First-principles data

Crystal, Space group, System, Theory, Result
C15 ScNi2, -, "Ti(Sc), 1 out of 8", DFT-r2SCAN, average DOS within approximately ±0.4 eV of the Fermi level 0.804 states/eV per atom
hexagonal NaLa2C3O9F, "P-6m2, No. 187", "N(O) (3-fold site), 1 out of 27", DFT-r2SCAN, net magnetic moment of the simulation cell (spin only) 1 μ_B; highest spin moment of any atom 0.450 μ_B
hexagonal Mg3Y3PdCuGa, "P-6, No. 174", "Cd(Cu), Cd doping level: 25%", vdW-DF-cx, average DOS within approximately ±0.4 eV of the Fermi level 0.716 states/eV per atom
tetragonal Cu3Sc3SiSe8, "P-4, No. 81", -, DFT-r2SCAN, m_e* 0.65 m0